Relaxed structures from a DFT study of Sb at the coincidence interface of Mo(110) with bcc Ta(110)

They can include metastable forms and reference structures, such as a clean host or a free molecule. Learned potentials proposed many of the starting structures, and made any amorphous part.

A periodic cell (Mo54SbTa32), relaxed in r2SCAN with the first 17 atoms held:
87
Lattice="8.1857 0 0 -2.7286 7.7175 0 -0.6268 1.2572 22.9193" pbc="T T T"
Ta 3.364 1.287 19.558
Ta 6.138 2.074 19.581
Ta 0.764 3.126 19.567
Ta 3.575 4.18 19.581
Ta -1.836 4.964 19.558
Ta 0.819 6.128 19.581
Ta 3.491 6.987 19.611
Ta -2.021 7.843 19.581
Mo 5.173 5.881 21.932
Mo 1.683 8.348 21.932
Mo 3.439 3.192 22.01
Mo 6.141 3.328 22.01
Mo -0.281 5.822 22.01
Mo 2.494 5.797 21.977
Mo -1.053 8.415 22.01
Mo 4.36 8.436 21.977
Mo 0.693 3.268 22.154
Mo 3.208 0.726 1.292
Mo 0.441 0.752 1.31
Mo 5.915 0.754 1.305
Mo 2.261 3.322 1.304
Mo 4.978 3.334 1.31
Mo -0.508 3.356 1.294
Mo -1.384 5.908 1.31
Mo 1.362 5.885 1.307
Mo 4.084 5.898 1.279
Mo 1.368 2.061 3.504
Mo 4.098 2.063 3.509
Mo 6.824 2.06 3.515
Mo 0.462 4.635 3.512
Mo 3.187 4.634 3.518
Mo 5.911 4.638 3.514
Mo -0.45 7.204 3.509
Mo 2.283 7.202 3.508
Mo 5.006 7.207 3.522
Mo 0.478 0.801 5.742
Mo 3.21 0.803 5.736
Mo 5.935 0.804 5.742
Mo -0.428 3.374 5.739
Mo 2.3 3.376 5.743
Mo 5.026 3.375 5.739
Mo -1.338 5.948 5.74
Mo 1.389 5.948 5.741
Mo 4.114 5.951 5.738
Mo 4.126 2.1 7.948
Mo 5.953 4.686 7.938
Mo -0.405 7.268 7.939
Mo 1.401 2.111 7.978
Mo 6.862 2.101 7.956
Mo 0.506 4.681 7.956
Mo 3.214 4.68 7.959
Mo 2.317 7.251 7.978
Mo 5.039 7.266 7.957
Mo 5.034 3.382 10.097
Mo -1.273 6.038 10.083
Mo 0.527 0.848 10.187
Mo 3.247 0.856 10.197
Mo 5.964 0.864 10.191
Mo -0.363 3.409 10.182
Mo 2.348 3.42 10.19
Mo 1.417 6.006 10.188
Mo 4.129 6.019 10.182
Sb 5.973 4.71 12.223
Ta 7.042 2.175 12.537
Ta 0.527 4.669 12.479
Ta 3.226 4.871 12.538
Ta 5.025 7.282 12.472
Ta 1.568 2.111 12.569
Ta 4.272 2.3 12.565
Ta -0.429 7.229 12.569
Ta 2.264 7.408 12.565
Ta 6.203 5 14.921
Ta 3.373 1.054 14.972
Ta 0.567 3.11 15.04
Ta 0.817 5.969 14.989
Ta 3.556 6.783 15.03
Ta -2.039 7.955 14.991
Ta 6.045 1.942 15.084
Ta 3.379 3.876 15.089
Ta 7.538 1.129 17.298
Ta 2.059 2.12 17.307
Ta 4.83 3.072 17.316
Ta -0.64 4.051 17.281
Ta 2.106 5.022 17.302
Ta 4.874 5.947 17.281
Ta -0.631 6.937 17.293
Ta 2.086 7.89 17.292

A periodic cell (Mo54SbTa32), relaxed in r2SCAN with the first 17 atoms held:
87
Lattice="8.1857 0 0 -2.7286 7.7175 0 -0.6268 1.2572 22.9193" pbc="T T T"
Ta 3.364 1.287 19.558
Ta 6.138 2.074 19.581
Ta 0.764 3.126 19.567
Ta 3.575 4.18 19.581
Ta -1.836 4.964 19.558
Ta 0.819 6.128 19.581
Ta 3.491 6.987 19.611
Ta -2.021 7.843 19.581
Mo 5.173 5.881 21.932
Mo 1.683 8.348 21.932
Mo 3.439 3.192 22.01
Mo 6.141 3.328 22.01
Mo -0.281 5.822 22.01
Mo 2.494 5.797 21.977
Mo -1.053 8.415 22.01
Mo 4.36 8.436 21.977
Mo 0.693 3.268 22.154
Mo 0.416 0.717 1.307
Mo 3.182 0.69 1.298
Mo 5.889 0.715 1.3
Mo -0.533 3.319 1.299
Mo 2.234 3.289 1.3
Mo 4.953 3.296 1.314
Mo -1.413 5.873 1.308
Mo 1.334 5.85 1.308
Mo 4.055 5.862 1.286
Mo 1.328 2.002 3.515
Mo 4.054 2.005 3.507
Mo 6.781 2.002 3.519
Mo 0.418 4.577 3.516
Mo 3.146 4.577 3.524
Mo 5.867 4.579 3.518
Mo -0.495 7.146 3.511
Mo 2.237 7.146 3.519
Mo 4.962 7.149 3.523
Mo 0.411 0.722 5.739
Mo 3.147 0.719 5.746
Mo -0.494 3.285 5.738
Mo 4.96 3.286 5.745
Mo -1.404 5.861 5.743
Mo 1.331 5.861 5.739
Mo 4.048 5.862 5.737
Mo 5.875 0.712 5.758
Mo 2.23 3.293 5.759
Mo 5.851 4.548 7.929
Mo -0.476 7.172 7.919
Mo 1.331 2.005 7.96
Mo 4.051 2 7.972
Mo 6.775 1.997 7.965
Mo 0.409 4.58 7.986
Mo 3.139 4.567 7.969
Mo 4.968 7.144 7.987
Mo 2.234 7.153 7.961
Mo 3.147 0.72 10.196
Mo 5.87 0.723 10.194
Mo 0.412 0.755 10.176
Mo -0.459 3.23 10.175
Mo 2.24 3.29 10.195
Mo 4.964 3.294 10.21
Mo 1.36 5.872 10.178
Mo 3.985 5.875 10.175
Sb -1.407 5.855 10.255
Ta 6.902 1.933 12.509
Ta 4.121 2.098 12.497
Mo 5.776 4.443 12.496
Ta 0.286 4.579 12.486
Ta 3.036 4.665 12.512
Ta 5.014 7.03 12.474
Ta 1.426 2.025 12.561
Ta -0.46 7.19 12.643
Ta 2.225 7.253 12.559
Ta -1.853 5.19 14.95
Ta 3.411 1.104 15.01
Ta 0.705 3.178 15.03
Ta 0.907 5.993 14.973
Ta 3.573 6.937 15.016
Ta -2.043 8.054 14.971
Ta 6.063 2.185 15.051
Ta 3.585 3.971 15.054
Ta 7.553 1.191 17.292
Ta 2.088 2.164 17.304
Ta 4.858 3.116 17.274
Ta -0.579 4.094 17.273
Ta 2.159 5.056 17.299
Ta 4.891 6.021 17.273
Ta -0.593 6.984 17.283
Ta 2.12 7.927 17.29

A periodic cell (Mo54SbTa32), relaxed in r2SCAN with the first 17 atoms held:
87
Lattice="8.1857 0 0 -2.7286 7.7175 0 -0.6268 1.2572 22.9193" pbc="T T T"
Ta 3.364 1.287 19.558
Ta 6.138 2.074 19.581
Ta 0.764 3.126 19.567
Ta 3.575 4.18 19.581
Ta -1.836 4.964 19.558
Ta 0.819 6.128 19.581
Ta 3.491 6.987 19.611
Ta -2.021 7.843 19.581
Mo 5.173 5.881 21.932
Mo 1.683 8.348 21.932
Mo 3.439 3.192 22.01
Mo 6.141 3.328 22.01
Mo -0.281 5.822 22.01
Mo 2.494 5.797 21.977
Mo -1.053 8.415 22.01
Mo 4.36 8.436 21.977
Mo 0.693 3.268 22.154
Mo 0.413 0.716 1.307
Mo 3.181 0.688 1.295
Mo 5.886 0.713 1.306
Mo -0.533 3.317 1.291
Mo 2.233 3.287 1.307
Mo 4.952 3.295 1.315
Mo 1.333 5.848 1.308
Mo -1.414 5.871 1.31
Mo 4.052 5.862 1.279
Mo 1.322 2 3.514
Mo 4.051 2 3.513
Mo 6.778 1.997 3.519
Mo 0.414 4.576 3.517
Mo 3.143 4.571 3.524
Mo 5.865 4.575 3.511
Mo -0.497 7.143 3.509
Mo 2.239 7.14 3.518
Mo 4.963 7.144 3.523
Mo 0.404 0.71 5.739
Mo 3.142 0.709 5.743
Mo 5.873 0.709 5.736
Mo 2.228 3.289 5.737
Mo 4.961 3.285 5.744
Mo -1.409 5.852 5.744
Mo 1.325 5.85 5.737
Mo -0.497 3.281 5.758
Mo 4.047 5.858 5.758
Mo 4.064 2.015 7.92
Mo -0.513 7.119 7.916
Mo 1.324 1.989 7.987
Mo 6.778 1.999 7.965
Mo 0.402 4.566 7.958
Mo 3.142 4.568 7.965
Mo 5.867 4.568 7.977
Mo 2.225 7.141 7.987
Mo 4.959 7.132 7.96
Mo 0.363 0.686 10.175
Mo 5.926 0.693 10.182
Mo -0.505 3.27 10.186
Mo 2.194 3.331 10.183
Mo 4.957 3.279 10.208
Mo -1.414 5.845 10.185
Mo 1.315 5.8 10.177
Mo 4.039 5.843 10.186
Sb 3.138 0.707 10.265
Ta 6.908 1.923 12.515
Ta 1.409 1.958 12.511
Ta 0.264 4.513 12.527
Mo 5.787 4.455 12.454
Ta 3.029 4.667 12.52
Ta 4.963 6.984 12.515
Ta 2.17 7.214 12.506
Ta 4.14 2.124 12.559
Ta -0.553 7.055 12.643
Ta 3.409 1.096 15.006
Ta 0.738 3.155 15.029
Ta -1.857 5.179 14.954
Ta 0.902 5.983 14.97
Ta 3.539 6.958 15.016
Ta -2.051 8.045 14.97
Ta 6.084 2.199 15.062
Ta 3.595 3.993 15.066
Ta 7.558 1.197 17.294
Ta 2.097 2.161 17.302
Ta 4.863 3.121 17.279
Ta -0.571 4.092 17.275
Ta 2.165 5.063 17.301
Ta 4.888 6.03 17.275
Ta -0.595 6.981 17.281
Ta 2.115 7.934 17.289

A periodic cell (Mo54SbTa32), relaxed in r2SCAN with the first 17 atoms held:
87
Lattice="8.1857 0 0 -2.7286 7.7175 0 -0.6268 1.2572 22.9193" pbc="T T T"
Ta 3.364 1.287 19.558
Ta 6.138 2.074 19.581
Ta 0.764 3.126 19.567
Ta 3.575 4.18 19.581
Ta -1.836 4.964 19.558
Ta 0.819 6.128 19.581
Ta 3.491 6.987 19.611
Ta -2.021 7.843 19.581
Mo 5.173 5.881 21.932
Mo 1.683 8.348 21.932
Mo 3.439 3.192 22.01
Mo 6.141 3.328 22.01
Mo -0.281 5.822 22.01
Mo 2.494 5.797 21.977
Mo -1.053 8.415 22.01
Mo 4.36 8.436 21.977
Mo 0.693 3.268 22.154
Mo 0.42 0.716 1.3
Mo 3.184 0.689 1.294
Mo 5.89 0.716 1.306
Mo -0.532 3.319 1.3
Mo 2.237 3.288 1.306
Mo 4.952 3.298 1.308
Mo -1.411 5.873 1.309
Mo 1.336 5.85 1.308
Mo 4.059 5.863 1.285
Mo 1.328 2.003 3.515
Mo 4.059 2.003 3.516
Mo 6.786 1.999 3.508
Mo 0.421 4.578 3.514
Mo 3.148 4.574 3.522
Mo 5.872 4.577 3.52
Mo -0.494 7.147 3.511
Mo 2.241 7.144 3.516
Mo 4.964 7.148 3.524
Mo 3.146 0.719 5.742
Mo 5.877 0.718 5.744
Mo -0.495 3.285 5.744
Mo 2.239 3.282 5.737
Mo -1.405 5.862 5.739
Mo 1.33 5.86 5.737
Mo 4.062 5.861 5.735
Mo 0.421 0.711 5.76
Mo 4.964 3.29 5.754
Mo 0.396 4.548 7.921
Mo 2.258 7.172 7.923
Mo 1.32 1.997 7.959
Mo 4.057 2 7.956
Mo 6.784 2 7.979
Mo 3.144 4.573 7.984
Mo 5.872 4.571 7.963
Mo -0.481 7.142 7.979
Mo 4.972 7.152 7.961
Mo 0.424 0.703 10.191
Mo 5.876 0.71 10.194
Mo 3.122 0.77 10.178
Mo 2.245 3.235 10.175
Mo -0.485 3.286 10.189
Mo 4.975 3.292 10.204
Mo -1.464 5.855 10.179
Mo 4.096 5.865 10.167
Sb 1.307 5.868 10.257
Ta 3.025 4.678 12.449
Ta 6.907 1.921 12.502
Ta 4.112 2.13 12.493
Mo 5.758 4.465 12.472
Ta 5.007 7.023 12.522
Ta 1.41 1.977 12.566
Ta 0.224 4.515 12.577
Ta -0.499 7.131 12.56
Ta 2.222 7.303 12.604
Ta -1.853 5.197 14.943
Ta 3.406 1.087 14.981
Ta 6.064 2.205 15.044
Ta 3.583 3.982 15.016
Ta 0.915 5.976 14.995
Ta 3.564 6.945 15.042
Ta -2.043 8.051 14.981
Ta 0.725 3.154 15.066
Ta 7.55 1.198 17.294
Ta 2.094 2.155 17.301
Ta 4.855 3.121 17.269
Ta -0.578 4.094 17.281
Ta 2.167 5.054 17.301
Ta 4.89 6.026 17.276
Ta -0.591 6.979 17.287
Ta 2.109 7.931 17.29

A periodic cell (Mo54SbTa32), relaxed in r2SCAN with the first 17 atoms held:
87
Lattice="8.1857 0 0 -2.7286 7.7175 0 -0.6268 1.2572 22.9193" pbc="T T T"
Ta 3.364 1.287 19.558
Ta 6.138 2.074 19.581
Ta 0.764 3.126 19.567
Ta 3.575 4.18 19.581
Ta -1.836 4.964 19.558
Ta 0.819 6.128 19.581
Ta 3.491 6.987 19.611
Ta -2.021 7.843 19.581
Mo 5.173 5.881 21.932
Mo 1.683 8.348 21.932
Mo 3.439 3.192 22.01
Mo 6.141 3.328 22.01
Mo -0.281 5.822 22.01
Mo 2.494 5.797 21.977
Mo -1.053 8.415 22.01
Mo 4.36 8.436 21.977
Mo 0.693 3.268 22.154
Mo 0.416 0.718 1.307
Mo 3.182 0.69 1.295
Mo 5.888 0.716 1.306
Mo -0.535 3.32 1.299
Mo 2.236 3.29 1.307
Mo 4.956 3.296 1.308
Mo -1.412 5.873 1.309
Mo 1.33 5.852 1.301
Mo 4.055 5.863 1.284
Mo 1.326 2.002 3.512
Mo 4.052 2.007 3.516
Mo 6.781 2.003 3.517
Mo 0.419 4.578 3.517
Mo 3.144 4.577 3.513
Mo 5.865 4.582 3.521
Mo -0.493 7.146 3.512
Mo 2.241 7.146 3.519
Mo 4.963 7.15 3.521
Mo 0.413 0.718 5.739
Mo 3.149 0.715 5.742
Mo 5.865 0.717 5.737
Mo -0.498 3.297 5.736
Mo 2.236 3.295 5.745
Mo -1.401 5.858 5.739
Mo 4.051 5.86 5.744
Mo 4.964 3.287 5.755
Mo 1.322 5.866 5.759
Mo 1.342 2.03 7.923
Mo 4.945 7.12 7.923
Mo 4.053 2.002 7.957
Mo 6.781 2 7.984
Mo 0.417 4.582 7.959
Mo 3.141 4.573 7.98
Mo 5.867 4.575 7.962
Mo 2.234 7.14 7.961
Mo -0.499 7.157 7.979
Mo 3.206 0.713 10.179
Mo 5.823 0.708 10.174
Mo -0.504 3.333 10.168
Mo 2.23 3.29 10.196
Mo 4.962 3.302 10.205
Mo -1.384 5.803 10.179
Mo 1.312 5.863 10.194
Mo 4.047 5.867 10.19
Sb 0.434 0.704 10.255
Ta 6.92 1.923 12.442
Ta 4.156 2.095 12.494
Mo 5.803 4.432 12.472
Ta 0.283 4.566 12.536
Ta 3.026 4.661 12.507
Ta 1.475 2.036 12.608
Ta 4.979 6.95 12.566
Ta -0.498 7.132 12.563
Ta 2.189 7.218 12.562
Ta -1.843 5.197 14.942
Ta 3.408 1.091 14.982
Ta 6.089 2.193 15.012
Ta 3.609 3.975 15.049
Ta 0.91 5.99 14.982
Ta -2.061 8.056 14.994
Ta 0.729 3.173 15.058
Ta 3.543 6.952 15.053
Ta 7.552 1.2 17.296
Ta 2.097 2.157 17.301
Ta 4.866 3.117 17.269
Ta -0.574 4.095 17.276
Ta 2.169 5.055 17.303
Ta 4.896 6.023 17.282
Ta -0.596 6.983 17.285
Ta 2.111 7.932 17.289

A periodic cell (Mo54SbTa32), relaxed in r2SCAN with the first 17 atoms held:
87
Lattice="8.1857 0 0 -2.7286 7.7175 0 -0.6268 1.2572 22.9193" pbc="T T T"
Ta 3.364 1.287 19.558
Ta 6.138 2.074 19.581
Ta 0.764 3.126 19.567
Ta 3.575 4.18 19.581
Ta -1.836 4.964 19.558
Ta 0.819 6.128 19.581
Ta 3.491 6.987 19.611
Ta -2.021 7.843 19.581
Mo 5.173 5.881 21.932
Mo 1.683 8.348 21.932
Mo 3.439 3.192 22.01
Mo 6.141 3.328 22.01
Mo -0.281 5.822 22.01
Mo 2.494 5.797 21.977
Mo -1.053 8.415 22.01
Mo 4.36 8.436 21.977
Mo 0.693 3.268 22.154
Mo 0.418 0.723 1.307
Mo 3.185 0.696 1.296
Mo 5.888 0.724 1.3
Mo -0.532 3.327 1.297
Mo 2.238 3.295 1.305
Mo 4.955 3.303 1.314
Mo -1.408 5.877 1.304
Mo 1.336 5.857 1.307
Mo 4.058 5.869 1.284
Mo 1.332 2.014 3.511
Mo 4.061 2.016 3.514
Mo 6.79 2.012 3.518
Mo 0.42 4.59 3.515
Mo 3.147 4.586 3.519
Mo 5.868 4.591 3.518
Mo -0.493 7.159 3.512
Mo 2.245 7.155 3.519
Mo 4.968 7.16 3.515
Mo 0.416 0.728 5.744
Mo 3.153 0.727 5.741
Mo -0.496 3.307 5.736
Mo 2.24 3.307 5.738
Mo 4.975 3.303 5.735
Mo 1.332 5.883 5.735
Mo 4.062 5.882 5.743
Mo 5.875 0.734 5.756
Mo -1.392 5.877 5.759
Mo 1.312 1.998 7.924
Mo 3.171 4.623 7.923
Mo 4.053 2.021 7.978
Mo 6.785 2.014 7.961
Mo 0.426 4.595 7.986
Mo 5.882 4.606 7.961
Mo -0.49 7.166 7.95
Mo 2.246 7.171 7.961
Mo 4.973 7.168 7.973
Mo 0.439 0.725 10.196
Mo 3.174 0.69 10.175
Mo 5.893 0.732 10.194
Mo -0.539 3.312 10.173
Sb 2.238 3.317 10.244
Mo 5.036 3.32 10.182
Mo -1.407 5.891 10.186
Mo 1.288 5.946 10.184
Mo 4.045 5.888 10.195
Ta 6.888 1.968 12.497
Ta 4.096 2.142 12.459
Mo 5.809 4.506 12.455
Ta 0.311 4.574 12.493
Ta 5.009 7.053 12.509
Ta 1.396 1.965 12.615
Ta 3.077 4.764 12.571
Ta -0.495 7.137 12.602
Ta 2.206 7.303 12.574
Ta -1.842 5.167 14.936
Ta 3.398 1.082 14.979
Ta 6.048 2.145 15.04
Ta 0.692 3.15 15.041
Ta 0.912 5.969 14.974
Ta 3.563 6.899 15.034
Ta -2.054 8.031 15.009
Ta 3.577 3.946 15.064
Ta 7.545 1.184 17.299
Ta 2.089 2.146 17.302
Ta 4.861 3.103 17.278
Ta -0.58 4.083 17.274
Ta 2.16 5.048 17.303
Ta 4.891 6.006 17.275
Ta -0.596 6.97 17.285
Ta 2.11 7.921 17.29

A periodic cell (Mo54SbTa32), relaxed in r2SCAN with the first 17 atoms held:
87
Lattice="8.1857 0 0 -2.7286 7.7175 0 -0.6268 1.2572 22.9193" pbc="T T T"
Ta 3.364 1.287 19.558
Ta 6.138 2.074 19.581
Ta 0.764 3.126 19.567
Ta 3.575 4.18 19.581
Ta -1.836 4.964 19.558
Ta 0.819 6.128 19.581
Ta 3.491 6.987 19.611
Ta -2.021 7.843 19.581
Mo 5.173 5.881 21.932
Mo 1.683 8.348 21.932
Mo 3.439 3.192 22.01
Mo 6.141 3.328 22.01
Mo -0.281 5.822 22.01
Mo 2.494 5.797 21.977
Mo -1.053 8.415 22.01
Mo 4.36 8.436 21.977
Mo 0.693 3.268 22.154
Mo 0.419 0.719 1.307
Mo 3.186 0.69 1.295
Mo 5.891 0.717 1.308
Mo -0.532 3.322 1.299
Mo 2.237 3.288 1.306
Mo 4.954 3.299 1.317
Mo -1.412 5.876 1.312
Mo 1.338 5.851 1.31
Mo 4.058 5.864 1.276
Mo 1.332 2.004 3.505
Mo 4.062 2.007 3.51
Mo 6.783 2.002 3.513
Mo 0.419 4.583 3.511
Mo 3.151 4.583 3.522
Mo 5.873 4.577 3.529
Mo -0.489 7.145 3.507
Mo 4.964 7.146 3.524
Mo 2.24 7.15 3.529
Mo 0.396 0.684 5.7
Mo 5.872 0.711 5.744
Mo 2.261 3.325 5.697
Mo 4.971 3.296 5.743
Mo -1.403 5.859 5.746
Mo 1.336 5.869 5.743
Mo 3.15 0.717 5.762
Mo -0.49 3.293 5.758
Mo 4.058 5.863 5.753
Sb 1.329 2.008 7.984
Mo 4.114 1.998 7.977
Mo 6.729 2.005 7.984
Mo 0.399 4.636 7.98
Mo 3.154 4.58 7.994
Mo 5.872 4.585 7.994
Mo -0.467 7.102 7.969
Mo 2.247 7.144 7.987
Mo 4.967 7.142 7.988
Mo 0.421 0.665 10.244
Mo 3.138 0.726 10.196
Mo 5.878 0.707 10.213
Mo -0.462 3.27 10.192
Mo 4.977 3.299 10.225
Mo -1.404 5.854 10.208
Mo 1.308 5.878 10.213
Mo 4.044 5.868 10.207
Mo 2.255 3.321 10.251
Mo 5.814 4.465 12.436
Ta 6.906 1.934 12.498
Ta 4.127 2.092 12.491
Ta 0.292 4.556 12.521
Ta 3.054 4.666 12.52
Ta 4.993 7.015 12.524
Ta 2.198 7.232 12.538
Ta 1.425 1.993 12.567
Ta -0.498 7.13 12.596
Ta -1.853 5.185 14.944
Ta 3.404 1.09 14.988
Ta 6.069 2.178 15.046
Ta 0.708 3.164 15.045
Ta 0.906 5.983 14.983
Ta 3.551 6.934 15.034
Ta -2.055 8.047 14.983
Ta 3.584 3.968 15.061
Ta 7.55 1.194 17.294
Ta 2.092 2.159 17.3
Ta 4.861 3.114 17.274
Ta -0.579 4.092 17.274
Ta 2.163 5.055 17.302
Ta 4.892 6.019 17.274
Ta -0.596 6.979 17.282
Ta 2.113 7.929 17.287

A slab (Mo54SbTa32), relaxed in r2SCAN with the first 17 atoms held:
87
Lattice="8.1857 0 0 -2.7286 7.7175 0 0 0 35.09" pbc="T T F"
Ta 0.708 0.125 13.314
Ta 3.364 1.287 13.292
Ta 6.138 2.074 13.314
Ta 0.764 3.126 13.301
Ta 3.575 4.18 13.314
Ta 6.35 4.964 13.292
Ta 0.819 6.128 13.314
Ta 3.491 6.987 13.344
Mo 4.412 0.63 15.666
Mo 1.676 0.697 15.743
Mo 7.089 0.718 15.71
Mo 3.439 3.192 15.743
Mo 6.141 3.328 15.743
Mo -0.281 5.822 15.743
Mo 2.494 5.797 15.71
Mo 5.173 5.881 15.666
Mo 0.693 3.268 15.888
Sb 6.224 5.046 4.375
Ta 4.854 0.227 6.487
Ta 7.594 1.195 6.531
Ta 2.158 2.133 6.49
Ta 4.881 3.139 6.458
Ta -0.51 4.022 6.485
Ta 2.132 5.039 6.532
Ta 4.767 6.078 6.481
Ta -0.608 6.948 6.458
Ta 0.773 0.218 8.705
Ta 3.492 1.191 8.698
Ta 6.214 2.142 8.707
Ta 0.782 3.108 8.73
Ta 3.503 4.08 8.708
Ta 6.233 5.042 8.681
Ta 0.776 6.026 8.709
Ta 3.486 6.985 8.722
Ta 4.837 0.243 11.014
Ta 7.58 1.179 11.008
Ta 2.131 2.155 11.029
Ta 4.872 3.127 11.014
Ta -0.584 4.074 11.016
Ta 2.137 5.062 11.017
Ta 4.875 6.005 11.003
Ta -0.603 6.965 11.013
Mo 3.426 7.115 17.941
Mo 2.553 1.943 17.95
Mo -0.214 1.971 17.963
Mo 5.258 1.968 17.96
Mo 1.606 4.543 17.96
Mo 4.322 4.549 17.968
Mo -1.165 4.572 17.955
Mo -2.043 7.127 17.963
Mo 0.704 7.104 17.964
Mo 1.602 0.68 20.173
Mo 4.336 0.679 20.177
Mo 7.061 0.683 20.183
Mo 0.694 3.254 20.172
Mo 3.423 3.256 20.173
Mo 6.15 3.252 20.175
Mo -0.214 5.829 20.174
Mo 2.512 5.827 20.183
Mo 5.236 5.83 20.179
Mo -0.22 1.963 22.412
Mo 2.511 1.964 22.409
Mo 5.237 1.966 22.41
Mo -1.128 4.538 22.409
Mo 1.602 4.539 22.412
Mo 4.331 4.538 22.41
Mo -2.036 7.108 22.41
Mo 0.69 7.112 22.41
Mo 3.42 7.11 22.409
Mo 1.601 0.677 24.651
Mo 4.329 0.676 24.652
Mo 7.058 0.679 24.652
Mo 0.69 3.25 24.652
Mo 3.419 3.249 24.651
Mo 6.147 3.251 24.651
Mo -0.22 5.823 24.651
Mo 2.508 5.821 24.652
Mo 5.237 5.823 24.652
Mo -0.22 1.963 26.768
Mo 2.512 1.96 26.772
Mo 5.236 1.962 26.772
Mo -1.133 4.537 26.772
Mo 1.598 4.534 26.768
Mo 4.328 4.534 26.773
Mo -2.039 7.107 26.773
Mo 0.689 7.107 26.772
Mo 3.418 7.107 26.773

A slab (Mo54SbTa32), relaxed in r2SCAN with the first 17 atoms held:
87
Lattice="8.1857 0 0 -2.7286 7.7175 0 0 0 35.09" pbc="T T F"
Ta 0.708 0.125 13.314
Ta 3.364 1.287 13.292
Ta 6.138 2.074 13.314
Ta 0.764 3.126 13.301
Ta 3.575 4.18 13.314
Ta 6.35 4.964 13.292
Ta 0.819 6.128 13.314
Ta 3.491 6.987 13.344
Mo 4.412 0.63 15.666
Mo 1.676 0.697 15.743
Mo 7.089 0.718 15.71
Mo 3.439 3.192 15.743
Mo 6.141 3.328 15.743
Mo -0.281 5.822 15.743
Mo 2.494 5.797 15.71
Mo 5.173 5.881 15.666
Mo 0.693 3.268 15.888
Ta 4.87 0.215 6.508
Ta 7.596 1.196 6.508
Ta 2.14 2.146 6.511
Ta 4.862 3.118 6.508
Ta -0.602 4.088 6.507
Ta 2.13 5.037 6.51
Ta 4.853 6.017 6.505
Ta -0.597 6.977 6.507
Ta 0.762 0.217 8.708
Ta 3.49 1.193 8.711
Ta 6.222 2.143 8.707
Ta 0.769 3.117 8.717
Ta 3.501 4.091 8.711
Ta 6.233 5.042 8.707
Ta 0.777 6.018 8.709
Ta 3.498 6.976 8.706
Ta 4.849 0.234 11.01
Ta 7.581 1.182 11.013
Ta 2.122 2.161 11.03
Ta 4.866 3.118 11.015
Ta -0.585 4.075 11.018
Ta 2.135 5.059 11.021
Ta 4.873 6.005 11.005
Ta -0.598 6.973 11.014
Mo 2.558 1.949 17.949
Mo 3.43 7.122 17.943
Mo -0.209 1.977 17.965
Mo 5.263 1.975 17.96
Mo 1.61 4.549 17.961
Mo -1.161 4.578 17.956
Mo 4.326 4.555 17.967
Mo -2.037 7.134 17.962
Mo 0.709 7.109 17.964
Mo 1.609 0.688 20.172
Mo 4.341 0.69 20.179
Mo 7.068 0.692 20.183
Mo 0.704 3.262 20.174
Mo 3.432 3.268 20.172
Mo 6.156 3.264 20.176
Mo -0.208 5.839 20.174
Mo 2.522 5.838 20.183
Mo 5.243 5.84 20.179
Mo -0.217 1.981 22.407
Mo 2.521 1.978 22.42
Mo 5.255 1.976 22.405
Mo -1.119 4.553 22.412
Mo 1.605 4.559 22.407
Mo 4.342 4.553 22.411
Mo -2.028 7.121 22.411
Mo 0.707 7.121 22.405
Mo 3.431 7.123 22.412
Mo 1.622 0.707 24.616
Mo 3.421 3.251 24.616
Mo 4.355 0.682 24.655
Mo 7.077 0.696 24.658
Mo 0.687 3.278 24.655
Mo 6.151 3.266 24.657
Mo -0.212 5.847 24.658
Mo 2.522 5.828 24.658
Mo 5.248 5.839 24.656
Mo 2.524 1.978 26.731
Mo -0.226 1.996 26.771
Mo 5.267 1.965 26.775
Mo 4.294 4.486 26.787
Mo 1.593 4.564 26.773
Mo 0.719 7.111 26.777
Mo -1.983 7.192 26.788
Mo -1.137 4.566 26.853
Mo 3.448 7.112 26.854
Sb 5.248 5.839 28.928
